Computed values

Compound, System, Functional, Remark, C_Q (e²qQ/h) of ⁷¹Ga [MHz], Asymmetry parameter of the nuclear quadrupole interaction
reduced-density amorphous InGaZnO₄ (ρ = 5.53 g cm⁻³), "Ga atom (bonded to 4 O at 1.83 to 1.90 Å) (the highest in coupling of 4 such), defect-free, quenched sample 2", r2SCAN, such values missed their lab check; a learned potential made the glass, 23.1, 0.37